First-principles data

## TiCo2Mn [#225], (110) surface, 8.0 Å thick layer
DFT-r2SCAN results
remark: doubtful
net spin moment: 1.14 μB per atom

## SbVTe3Se, 2D form
DFT-PBE results
net spin moment: 0.17 μB per atom

## MnSb4 [#12], (110) surface, 3.9 Å thick layer
RPBE results
net spin moment: 0.82 μB per atom

## L10 NiFe [P4/mmm], (110) surface, 7.0 Å film
DFT-r2SCAN results
net spin moment: 1.78 μB per atom